PBEsol predicts that tetragonal Cr4Ru (space group I4/m, tetragonal) has an elastic constant C33 of 469.9 GPa, an elastic constant C44 of 116.5 GPa, a Poisson's ratio (Hill average) of 0.319, a longitudinal speed of sound in a polycrystal of 7.159 km/s, a transverse speed of sound in a polycrystal of 3.689 km/s and an elastic Debye temperature of 542.5 K.
r2SCAN predicts that the (001) surface of CrRh2Te4 (space group C2/m) (11.8 Å film) has a work function of 4.87 eV.
r2SCAN predicts that monoclinic WSb2S(110) (space group C2/m, monoclinic) (15.6 Å thick) has a mean distance to the nearest neighbour of 2.570 Å, a distance between the film's outermost nuclei of 15.22 Å and a shortest distance between two atoms of 2.241 Å.
r2SCAN gives H_i^{0} in hexagonal VMo3N4 (space group P-6m2, hexagonal) (32-atom simulation cell) a largest shift of a host atom of 0.042 Å.